ZnMg<sub>3</sub>O<sub>4</sub> (space group #221), +1.2% uniaxial strain along [111]
functional: RPBE
strain energy per atom: 1.220 meV per atom
axial stress under uniaxial loading (tensile positive): 3.214 GPa

Hf<sub>3</sub>S<sub>4</sub>Se<sub>2</sub>, 2D sheet, -0.75% biaxial strain in its plane
functional: PET-OMAD-S+D3(BJ) (machine-learned potential)
strain energy per atom: 1.099 meV per atom
mean in-plane 2D stress (positive = tensile): -0.635 N/m

PdCuNi<sub>2</sub>Co<sub>2</sub> (space group #156), +1% uniaxial strain along [0001]
functional: MACE-MPA-0 (machine-learned potential)
strain energy per atom: 1.081 meV per atom
axial stress under uniaxial loading (tensile positive): 2.862 GPa

tungsten sulfoselenide (WSeS) (space group #164), +1.2% uniaxial strain along [1-100]
functional: PET-OMat-S+D3(BJ) (machine-learned potential)
strain energy per atom: 1.622 meV per atom
axial stress under uniaxial loading (tensile positive): 2.310 GPa